NaLiAg2HfS4 in P-42m by PBEsol (remark: without LO-TO splitting) → maximum zone-center phonon frequency (no LO-TO splitting) 428 cm^-1